At the PBEsol level, ClNa in R3m ((11-20) biaxial strain, ε = +3%) shows an effective mass of electrons of 0.48 mₑ.